Relaxed structures from a DFT study of Si on Hf's site near the interface of amorphous HfO2 on amorphous In3GaZn2O8

They can include metastable forms and reference structures, such as a clean host or a free molecule. Learned potentials proposed many of the starting structures, and made any amorphous part.

A periodic cell (Ga10Hf39In30O160SiZn20, charge +1, net moment 1 μB), relaxed in r2SCAN:
260
Lattice="11 0 0 0 11 0 0 0 26.6804" pbc="T T T"
O 4.393 5.745 0.343
In 1.732 9.249 0.274
O 5.094 10.988 0.487
Ga 0.834 4.085 0.738
O 3.491 8.269 0.728
In 9.617 1.834 0.947
O 10.509 5.399 0.922
Zn 5.097 1.851 1.073
O 0.399 7.789 1.131
O 7.025 5.278 1.418
Zn 6.904 7.366 1.419
O 7.411 9.676 1.485
O 8.848 7.34 1.594
In 9.616 9.392 1.789
O 0.598 2.616 1.918
O 0.709 10.215 1.903
In 1.893 0.955 1.978
O 1.954 5.061 1.962
In 4.886 9.508 1.962
In 3.667 6.513 2.11
Zn 7.233 0.408 2.338
In 8.893 5.246 2.347
O 3.592 2.152 2.412
Zn 5.925 4.11 2.441
Ga 0.738 6.453 2.404
O 9.244 0.404 2.476
O 6.434 2.264 2.516
O 9.157 3.184 2.772
O 5.4 7.606 2.765
O 3.145 10.412 2.929
Zn 3.036 3.803 3.261
O 2.12 7.34 3.299
O 4.611 5.019 3.464
O 5.792 10.694 3.569
O 10.519 5.907 3.668
In 1.548 9.252 3.695
Zn 4.258 0.863 3.83
O 10.273 9.08 3.885
Zn 7.756 2.449 3.974
In 0.019 3.362 3.984
O 0.715 1.235 4.24
O 7.898 5.601 4.244
In 9.953 0.113 4.513
In 5.775 6.569 4.662
In 9.253 7.362 4.651
O 1.883 3.934 4.771
O 8.015 0.685 4.93
O 7.301 8.074 4.889
In 6.67 9.924 5.335
O 3.548 1.296 5.521
O 9.801 3.618 5.639
O 7.066 3.086 5.702
O 3.841 6.903 5.686
O 1.871 9.364 5.765
Ga 8.098 4.642 5.863
In 1.578 1 6.174
In 2.647 5.224 6.217
O 6.322 5.497 6.366
O 4.792 9.659 6.366
O 10.656 0.015 6.53
O 9.931 7.893 6.538
Ga 3.356 8.46 6.536
Ga 4.353 0.373 6.919
In 7.689 1.432 6.945
Zn 5.521 3.584 6.928
Zn 0.313 9.152 6.977
O 7.524 10.366 7.209
O 5.619 1.568 7.458
O 8.831 5.266 7.472
O 1.04 5.482 7.458
In 10.625 3.927 7.634
O 3.833 4.213 7.553
O 2.805 0.203 7.89
O 0.915 2.179 7.874
Ga 9.174 7.012 7.921
O 9.139 2.276 8.115
Zn 6.343 6.07 8.156
O 2.795 8.069 8.259
In 10.404 0.604 8.623
O 7.571 7.568 8.723
O 6.338 4.082 8.852
O 0.502 9.756 8.869
Zn 1.494 6.651 8.979
Zn 2.351 1.782 9.079
In 7.114 9.711 9.107
O 10.457 7.014 9.253
Zn 5.479 1.395 9.474
In 2.603 9.755 9.547
In 4.304 4.476 9.626
O 5.133 10.451 9.575
O 7.333 1.329 9.839
In 8.082 3.397 9.764
O 10.151 4.176 9.759
O 5.272 6.462 9.776
O 9.108 10.122 9.805
O 3.939 2.442 9.921
O 2.602 5.622 10.312
Ga 10.529 8.799 10.287
O 2.264 0.546 10.66
O 10.589 1.219 10.653
Ga 9.895 5.883 10.718
O 1.274 8.045 10.795
In 7.057 7.067 10.899
O 8.086 5.263 11.098
In 3.804 7.192 11.114
O 6.783 9.13 11.215
In 8.606 0.648 11.326
O 9.193 7.659 11.284
O 3.608 9.188 11.378
Ga 5.208 10.117 11.515
In 10.73 3.082 11.642
O 8.654 2.745 11.832
Zn 0.857 0.346 11.97
In 3.497 1.891 11.979
O 4.128 4.11 11.986
O 10.938 5.207 12.08
O 10.762 9.692 12.192
O 5.344 0.882 12.293
O 1.701 2.952 12.318
In 2.057 4.976 12.379
O 5.581 6.719 12.467
Zn 8.196 4.306 12.879
In 1.196 8.207 12.887
O 2.897 6.82 13.045
In 8.96 8.821 13.009
Ga 5.162 5.045 13.129
O 8.088 10.831 13.157
O 2.405 0.468 13.418
O 10.778 1.379 13.361
O 5.162 9.712 13.548
O 6.562 4.095 13.792
O 10.452 7.375 13.826
Zn 5.777 7.906 14.025
Hf 6.201 0.347 14.234
O 7.667 7.858 14.219
O 9.454 4.731 14.33
O 1.214 5.493 14.387
Zn 3.391 9.939 14.395
Si 10.656 5.89 14.47
Zn 9.48 0.622 14.658
O 4.346 5.171 14.812
O 2.014 8.543 14.835
Hf 1.22 1.222 14.934
O 5.206 1.949 15.073
Hf 3.007 6.652 15.33
O 0.111 10.608 15.47
O 7.817 0.365 15.57
O 10.478 2.293 15.581
Hf 5.862 3.919 15.74
Zn 8.308 6.84 15.66
O 4.698 7.845 15.656
O 2.409 2.426 16.021
O 5.353 10.602 15.98
O 10.242 6.077 16.11
O 2.681 10.915 16.079
O 7.594 2.901 16.317
O 6.916 5.536 16.327
Hf 9.414 3.909 16.385
Hf 4.185 1.237 16.744
O 2.213 5.446 16.704
Hf 1.226 9.539 16.798
O 7.577 7.961 17.108
O 4.554 3.453 17.24
Hf 5.686 8.897 17.157
Hf 7.782 1.077 17.412
O 2.369 7.877 17.388
O 10.695 8.252 17.508
O 0.153 4.172 17.568
Hf 2.123 3.536 17.714
O 9.388 10.766 17.782
Hf 0.762 6.425 17.862
O 5.859 1.318 18.146
O 8.719 4.795 18.073
O 9.316 2.225 18.161
Hf 7.085 6.042 18.326
O 5.234 7.397 18.429
Hf 8.941 8.869 18.433
O 4.379 9.914 18.453
O 7.094 10.072 18.454
O 1.236 10.662 18.485
O 3.298 1.923 18.563
O 0.887 2.213 19.069
O 2.161 4.997 19.117
Hf 10.496 0.664 19.228
O 5.98 4.758 19.214
Hf 5.158 2.99 19.381
Hf 10.112 3.75 19.436
Hf 3.564 8.173 19.425
O 8.299 7.207 19.525
O 10.678 5.875 19.567
O 1.455 7.678 19.781
Hf 2.444 0.753 20.047
Hf 5.842 10.718 20.002
O 9.963 9.478 20.067
O 6.797 2.361 20.365
O 4.454 1.081 20.646
O 8.633 4.535 20.634
O 9.767 1.994 20.671
O 2.66 9.755 20.725
Hf 1.498 5.771 20.821
O 3.612 6.657 20.781
O 5.034 9.069 20.864
O 0.591 0.236 21.003
O 4.349 3.709 21.147
O 0.351 4.027 21.176
Hf 9.27 6.349 21.18
Hf 0.667 9.106 21.218
O 7.276 10.636 21.347
O 2.256 1.983 21.7
Hf 7.465 3.423 21.878
O 0.068 7.004 21.958
Hf 0.248 2.151 22.108
O 8.008 7.635 22.096
Hf 4.429 5.496 22.263
O 6.44 5.184 22.355
Hf 4.117 2.158 22.635
Hf 3.889 9.131 22.588
O 2.274 5.623 22.662
Hf 8.197 9.549 22.652
O 1.956 8.57 22.829
O 10.216 9.424 22.814
O 4.184 0.035 23.076
O 8.877 5.399 23.067
O 6.189 2.332 23.168
O 8.899 2.627 23.2
O 4.848 7.388 23.287
O 4.054 4.035 23.646
O 0.586 0.677 23.735
O 0.43 3.245 23.842
Hf 7.256 6.601 23.799
Hf 1.345 6.901 23.897
O 8.614 10.951 24.228
O 7.287 8.672 24.266
O 3.195 1.821 24.538
Hf 9.724 4.215 24.518
Hf 7.516 1.714 24.634
Hf 10.49 10.26 24.71
O 3.749 9.201 24.843
O 6.124 0.208 24.894
O 10.923 5.909 24.934
O 5.748 5.781 24.978
O 2.803 6.335 25.119
Hf 4.123 0.123 25.242
Hf 1.173 1.896 25.277
O 0.577 8.516 25.256
O 8.035 3.518 25.432
O 8.39 6.272 25.492
Hf 3.871 4.326 25.617
Hf 4.507 7.393 25.596
Hf 7.265 9.924 26.088
O 10.848 0.572 26.219
O 10.585 3.136 26.207
O 9.273 9.163 26.227
O 2.176 3.508 26.284
Zn 6.77 4.686 26.29
O 5.297 3.139 26.351
Hf 10.009 7.115 26.372
O 2.398 0.307 26.511
O 7.931 0.982 26.605
O 6.061 8.287 26.563

A periodic cell (Ga10Hf39In30O160SiZn20, charge +1, net moment 1 μB), relaxed in r2SCAN:
260
Lattice="11 0 0 0 11 0 0 0 26.6804" pbc="T T T"
O 4.35 5.729 0.317
In 1.724 9.232 0.252
O 5.06 0.001 0.509
Ga 0.834 4.068 0.733
O 3.479 8.252 0.719
In 9.621 1.813 0.947
O 10.502 5.374 0.904
Zn 5.077 1.865 1.082
O 0.406 7.765 1.12
O 7.003 5.281 1.419
Zn 6.904 7.368 1.409
O 7.406 9.649 1.473
O 8.851 7.328 1.585
In 9.613 9.376 1.784
O 0.593 2.595 1.91
O 0.706 10.193 1.893
In 1.89 0.932 1.973
O 1.941 5.048 1.962
In 4.872 9.502 1.958
In 3.654 6.503 2.094
Zn 7.218 0.405 2.293
In 8.883 5.24 2.332
O 3.577 2.138 2.423
Ga 0.73 6.442 2.405
O 9.23 0.387 2.48
O 6.422 2.265 2.523
Zn 5.925 4.114 2.467
O 9.143 3.175 2.754
O 5.386 7.601 2.75
O 3.135 10.398 2.941
Zn 3.025 3.794 3.251
O 2.112 7.323 3.306
O 4.59 5.023 3.468
O 5.791 10.692 3.561
O 10.5 5.908 3.658
In 1.538 9.238 3.7
Zn 4.251 0.85 3.837
O 10.27 9.076 3.884
Zn 7.748 2.44 3.979
In 0.006 3.341 3.965
O 0.701 1.224 4.245
O 7.869 5.612 4.222
In 9.935 0.106 4.517
In 5.756 6.595 4.649
In 9.237 7.363 4.643
O 1.865 3.928 4.756
O 7.29 8.091 4.884
O 8.006 0.701 4.954
In 6.666 9.942 5.339
O 3.535 1.279 5.531
O 9.772 3.635 5.597
O 7.032 3.104 5.702
O 3.826 6.937 5.695
Ga 8.066 4.66 5.841
O 1.862 9.382 5.775
In 1.573 0.984 6.181
In 2.631 5.248 6.165
O 6.294 5.534 6.358
O 4.792 9.669 6.392
O 10.651 0.011 6.531
O 9.904 7.921 6.531
Ga 3.343 8.485 6.563
Ga 4.342 0.382 6.943
Zn 5.492 3.619 6.92
In 7.648 1.453 6.974
Zn 0.304 9.153 6.991
O 7.517 10.379 7.22
O 8.816 5.295 7.431
O 1.022 5.491 7.41
O 5.58 1.604 7.476
O 3.803 4.262 7.535
In 10.611 3.931 7.572
O 2.814 0.191 7.941
O 0.925 2.187 7.868
Ga 9.167 7.023 7.913
O 9.146 2.312 8.058
Zn 6.266 6.144 8.138
O 2.758 8.094 8.284
In 10.381 0.633 8.595
O 7.562 7.567 8.75
O 6.282 4.183 8.842
Zn 1.49 6.636 8.926
O 0.477 9.783 8.883
Zn 2.324 1.758 9.121
In 7.149 9.697 9.119
O 10.489 7.069 9.22
Zn 5.46 1.422 9.501
In 4.245 4.53 9.602
In 2.568 9.757 9.625
O 5.235 10.461 9.63
O 7.333 1.453 9.738
In 8.04 3.513 9.704
O 10.078 4.255 9.661
O 5.179 6.525 9.79
O 3.915 2.494 9.934
O 9.087 10.165 9.861
O 2.552 5.647 10.336
Ga 10.543 8.827 10.29
O 10.578 1.279 10.59
O 2.251 0.545 10.726
Ga 9.88 5.951 10.684
In 6.95 7.027 10.912
O 1.309 8.158 10.876
O 8.083 5.344 11.121
In 3.678 7.22 11.196
In 8.585 0.836 11.267
O 9.282 7.699 11.283
O 6.82 9.067 11.314
O 3.681 9.224 11.443
In 10.683 3.153 11.503
Ga 5.274 10.16 11.558
O 8.6 2.895 11.766
O 10.987 5.206 11.916
Zn 0.791 0.37 12.019
In 3.54 1.908 11.986
O 4.031 4.148 12.095
O 5.402 0.943 12.227
O 1.637 2.879 12.333
O 10.706 9.729 12.328
In 1.992 4.934 12.414
O 5.441 6.782 12.512
In 8.717 9.018 12.779
Zn 8.245 4.391 12.961
In 1.047 8.191 12.983
O 7.92 10.948 12.964
Ga 5.071 5.112 13.223
O 2.717 6.746 13.208
O 10.601 1.518 13.271
O 2.482 0.831 13.544
O 5.2 9.879 13.663
O 6.516 4.157 13.768
O 10.759 6.998 14.035
Zn 5.858 8.052 13.977
O 7.739 7.833 14.081
Hf 6.32 0.472 14.228
O 0.852 4.323 14.307
Zn 3.337 10.299 14.337
Hf 1.159 2.217 14.459
O 9.335 4.817 14.516
Zn 9.785 0.581 14.799
O 2.135 8.755 14.759
Si 10.939 5.625 14.883
O 5.142 1.987 15.02
O 4.341 5.307 14.962
O 0.515 0.034 15.43
O 8.058 0.303 15.414
Hf 3.136 7.006 15.369
Zn 8.411 6.757 15.469
O 10.342 2.424 15.588
Hf 5.822 3.906 15.725
O 4.881 8.007 15.653
O 1.425 6.04 15.894
O 2.385 2.413 16.093
O 5.818 10.816 16.184
O 7.457 2.739 16.306
O 7.107 5.379 16.328
O 3.132 10.72 16.296
O 10.091 5.967 16.377
Hf 9.133 3.93 16.462
Hf 1.36 9.805 16.662
Hf 4.321 1.242 16.809
O 7.645 7.921 17.014
Hf 5.813 8.955 17.191
Hf 7.759 0.884 17.32
O 4.662 3.402 17.289
O 2.576 7.818 17.354
O 10.829 8.356 17.38
O 0.037 3.896 17.492
O 9.477 10.675 17.651
Hf 1.94 3.265 17.837
Hf 0.751 6.576 17.775
O 5.914 1.277 18.308
O 9.188 2.043 18.257
O 8.604 4.628 18.252
Hf 7.075 6.042 18.307
Hf 9.029 8.804 18.312
O 5.333 7.386 18.399
O 4.507 9.878 18.527
O 7.218 10.022 18.502
O 1.278 10.68 18.493
O 3.316 1.869 18.613
O 2.136 5.095 18.698
O 0.864 2.115 19.142
Hf 10.457 0.535 19.247
O 5.964 4.818 19.274
Hf 5.21 3.011 19.415
Hf 10.041 3.63 19.434
Hf 3.614 8.132 19.36
O 10.689 5.815 19.471
O 8.352 7.168 19.464
O 1.468 7.662 19.693
O 9.997 9.456 19.987
Hf 5.884 10.706 20.034
Hf 2.477 0.667 20.073
O 6.79 2.443 20.487
O 3.61 6.541 20.628
O 4.486 1.033 20.699
O 9.799 1.913 20.712
O 8.719 4.472 20.736
Hf 1.522 5.71 20.653
O 2.699 9.677 20.706
O 5.082 9.035 20.913
O 0.62 0.154 21.016
O 4.263 3.687 21.117
O 0.466 3.961 21.051
Hf 9.291 6.321 21.128
Hf 0.692 9.049 21.187
O 7.337 10.65 21.362
O 2.278 1.909 21.711
O 0.104 6.948 21.852
Hf 7.478 3.458 21.986
Hf 0.295 2.109 22.095
O 8.032 7.595 22.072
Hf 4.397 5.484 22.21
O 6.411 5.186 22.364
O 2.257 5.613 22.54
Hf 4.134 2.139 22.636
Hf 3.895 9.125 22.583
Hf 8.204 9.511 22.648
O 1.952 8.541 22.807
O 10.222 9.374 22.786
O 4.189 0.024 23.1
O 8.864 5.358 23.078
O 6.182 2.336 23.241
O 8.9 2.591 23.266
O 4.782 7.354 23.259
O 4.039 4.039 23.613
O 0.601 0.649 23.726
O 0.436 3.227 23.816
Hf 7.268 6.571 23.794
Hf 1.35 6.848 23.829
O 7.273 8.63 24.249
O 8.614 10.901 24.238
O 3.209 1.824 24.547
Hf 9.725 4.184 24.535
Hf 7.522 1.686 24.669
Hf 10.502 10.227 24.688
O 3.74 9.188 24.848
O 6.131 0.168 24.913
O 10.931 5.887 24.901
O 5.758 5.779 24.981
O 2.801 6.29 25.051
O 0.581 8.481 25.233
Hf 4.126 0.109 25.252
Hf 1.174 1.873 25.27
O 8.041 3.494 25.477
O 8.401 6.253 25.491
Hf 3.863 4.296 25.588
Hf 4.49 7.368 25.58
Hf 7.281 9.877 26.072
O 10.839 0.544 26.199
O 10.599 3.104 26.198
O 9.285 9.132 26.215
O 5.294 3.129 26.344
O 2.173 3.49 26.279
Zn 6.758 4.671 26.295
Hf 10.029 7.092 26.351
O 2.384 0.297 26.501
O 6.045 8.273 26.549
O 7.929 0.947 26.629

A periodic cell (Ga10Hf39In30O160SiZn20, charge +2), relaxed in r2SCAN:
260
Lattice="11 0 0 0 11 0 0 0 26.6804" pbc="T T T"
O 4.392 5.745 0.347
In 1.725 9.25 0.27
O 5.082 0.002 0.503
Ga 0.837 4.088 0.739
O 3.48 8.268 0.731
In 9.625 1.838 0.95
O 10.507 5.402 0.93
Zn 5.058 1.871 1.066
O 0.384 7.799 1.141
O 7.021 5.3 1.424
Zn 6.908 7.389 1.437
O 7.415 9.646 1.486
O 8.845 7.341 1.616
In 9.63 9.389 1.787
O 0.591 2.622 1.924
O 0.709 10.221 1.909
In 1.889 0.96 1.978
O 1.95 5.064 1.969
In 4.859 9.508 1.958
In 3.662 6.515 2.111
Zn 7.211 0.434 2.211
O 3.581 2.162 2.417
Zn 5.914 4.12 2.422
In 8.889 5.241 2.353
Ga 0.731 6.455 2.409
O 9.218 0.399 2.469
O 6.42 2.272 2.511
O 9.145 3.181 2.787
O 5.394 7.614 2.771
O 3.141 10.421 2.942
Zn 3.028 3.812 3.269
O 2.114 7.341 3.304
O 4.611 5.02 3.468
O 5.809 10.715 3.524
O 10.512 5.903 3.673
In 1.544 9.254 3.697
Zn 4.268 0.871 3.821
O 10.268 9.086 3.888
Zn 7.731 2.422 3.969
In 0.016 3.366 3.985
O 0.702 1.24 4.24
O 7.891 5.601 4.258
In 9.943 0.116 4.508
In 9.248 7.368 4.649
In 5.774 6.564 4.66
O 1.878 3.939 4.783
O 8.011 0.692 4.947
O 7.292 8.067 4.915
In 6.667 9.934 5.303
O 3.55 1.312 5.51
O 7.074 3.082 5.719
O 9.813 3.627 5.654
O 3.846 6.903 5.686
O 1.872 9.373 5.764
Ga 8.121 4.633 5.861
In 1.577 1.004 6.164
In 2.655 5.231 6.217
O 4.786 9.677 6.333
O 6.3 5.469 6.375
O 10.655 0.015 6.528
O 9.943 7.885 6.535
Ga 3.36 8.467 6.525
Ga 4.352 0.385 6.905
Zn 5.534 3.59 6.916
In 7.692 1.422 6.966
Zn 0.316 9.152 6.975
O 7.487 10.363 7.203
O 5.609 1.591 7.459
O 8.822 5.27 7.475
O 1.067 5.476 7.489
In 10.63 3.929 7.65
O 3.847 4.202 7.551
O 2.808 0.217 7.885
O 0.922 2.185 7.868
Ga 9.176 7.017 7.919
O 9.146 2.277 8.121
Zn 6.364 6.065 8.165
O 2.807 8.07 8.248
In 10.415 0.6 8.615
O 7.573 7.566 8.722
O 6.34 4.075 8.851
O 0.515 9.753 8.87
Zn 1.5 6.667 9.006
Zn 2.354 1.793 9.075
In 7.107 9.705 9.103
O 10.455 7.012 9.253
Zn 5.475 1.392 9.478
In 2.62 9.758 9.528
In 4.32 4.475 9.639
O 5.114 10.46 9.568
O 7.333 1.323 9.825
In 8.086 3.397 9.769
O 10.155 4.176 9.766
O 5.287 6.456 9.78
O 9.111 10.121 9.789
O 3.937 2.438 9.928
O 2.619 5.618 10.312
Ga 10.533 8.801 10.284
O 10.606 1.219 10.64
O 2.263 0.554 10.655
Ga 9.897 5.885 10.724
O 1.282 8.009 10.772
In 7.069 7.072 10.914
O 8.091 5.26 11.1
In 3.822 7.192 11.116
O 6.767 9.137 11.192
In 8.614 0.638 11.313
O 9.194 7.663 11.289
O 3.597 9.19 11.367
Ga 5.199 10.12 11.519
In 10.731 3.077 11.658
O 8.655 2.735 11.829
Zn 0.872 0.375 11.975
In 3.514 1.907 12.001
O 4.143 4.112 11.985
O 10.946 5.205 12.081
O 10.797 9.68 12.156
O 5.352 0.886 12.283
O 1.71 2.956 12.308
In 2.065 4.977 12.379
O 5.587 6.726 12.47
Zn 8.198 4.302 12.881
In 1.221 8.206 12.874
O 2.905 6.818 13.04
In 9 8.824 13.03
Ga 5.169 5.052 13.137
O 8.104 10.823 13.147
O 10.797 1.339 13.322
O 2.404 0.469 13.407
O 5.162 9.716 13.539
O 6.565 4.093 13.791
O 10.476 7.375 13.819
Zn 5.793 7.916 14.03
Hf 6.205 0.351 14.236
O 7.684 7.845 14.204
O 9.462 4.73 14.323
O 1.223 5.489 14.387
Zn 3.397 9.945 14.408
Si 10.662 5.889 14.469
Zn 9.476 0.679 14.636
O 4.348 5.175 14.814
O 2.022 8.545 14.824
Hf 1.191 1.23 14.942
O 5.203 1.948 15.063
Hf 3.012 6.661 15.338
O 0.104 10.603 15.463
O 7.825 0.373 15.555
O 10.468 2.288 15.602
Hf 5.865 3.918 15.743
Zn 8.304 6.832 15.662
O 4.703 7.851 15.651
O 2.403 2.426 16.02
O 5.357 10.602 15.975
O 10.248 6.074 16.106
O 2.676 10.918 16.069
O 7.595 2.899 16.316
O 6.908 5.539 16.327
Hf 9.427 3.89 16.379
Hf 4.183 1.239 16.74
O 2.204 5.432 16.692
Hf 1.216 9.536 16.792
O 7.579 7.958 17.107
O 4.555 3.445 17.237
Hf 5.688 8.894 17.162
Hf 7.783 1.073 17.41
O 2.362 7.86 17.364
O 10.692 8.249 17.507
O 0.15 4.174 17.579
Hf 2.115 3.524 17.718
O 9.388 10.763 17.779
Hf 0.752 6.419 17.858
O 5.86 1.315 18.144
O 8.72 4.791 18.071
O 9.299 2.219 18.186
Hf 7.091 6.033 18.328
O 5.23 7.394 18.426
Hf 8.94 8.868 18.432
O 4.376 9.912 18.451
O 7.093 10.07 18.452
O 1.234 10.658 18.479
O 3.297 1.918 18.562
O 0.883 2.208 19.07
O 2.162 5.007 19.104
Hf 10.49 0.66 19.232
O 5.982 4.752 19.215
Hf 5.158 2.985 19.38
Hf 10.104 3.748 19.44
Hf 3.567 8.17 19.426
O 8.297 7.207 19.528
O 10.675 5.877 19.571
O 1.456 7.679 19.775
Hf 2.444 0.744 20.043
Hf 5.843 10.718 20.002
O 9.963 9.48 20.067
O 6.791 2.35 20.373
O 4.452 1.076 20.646
O 8.63 4.534 20.642
O 9.768 1.994 20.685
O 2.66 9.75 20.727
Hf 1.497 5.773 20.817
O 3.611 6.654 20.782
O 5.033 9.067 20.863
O 0.594 0.233 21.003
O 4.35 3.705 21.148
O 0.359 4.026 21.172
Hf 9.268 6.35 21.18
Hf 0.667 9.104 21.216
O 7.275 10.635 21.349
O 2.26 1.978 21.698
Hf 7.463 3.415 21.88
O 0.069 7.006 21.959
Hf 0.259 2.15 22.105
O 8.006 7.636 22.1
Hf 4.427 5.49 22.26
O 6.439 5.178 22.36
Hf 4.115 2.154 22.634
Hf 3.887 9.129 22.587
O 2.273 5.622 22.661
Hf 8.192 9.55 22.655
O 1.953 8.571 22.833
O 10.208 9.431 22.816
O 4.186 0.032 23.081
O 8.877 5.399 23.075
O 6.186 2.331 23.184
O 8.879 2.626 23.222
O 4.844 7.386 23.29
O 4.05 4.033 23.645
O 0.587 0.674 23.738
O 0.424 3.241 23.843
Hf 7.253 6.594 23.794
Hf 1.343 6.898 23.892
O 7.279 8.667 24.269
O 8.6 10.946 24.255
O 3.192 1.819 24.541
Hf 9.72 4.209 24.522
Hf 7.5 1.721 24.65
Hf 10.489 10.26 24.708
O 3.744 9.199 24.849
O 6.12 0.203 24.907
O 10.922 5.906 24.936
O 5.746 5.78 24.981
O 2.803 6.332 25.121
Hf 4.118 0.121 25.244
Hf 1.172 1.897 25.278
O 0.573 8.512 25.259
O 8.046 3.505 25.47
O 8.383 6.27 25.5
Hf 3.871 4.326 25.614
Hf 4.502 7.39 25.593
Hf 7.27 9.905 26.065
O 10.84 0.575 26.222
O 10.593 3.139 26.212
O 9.274 9.155 26.23
O 5.306 3.144 26.346
O 2.182 3.504 26.292
Zn 6.779 4.703 26.291
Hf 10.01 7.107 26.369
O 2.392 0.307 26.516
O 6.055 8.292 26.572
O 7.907 0.964 26.655
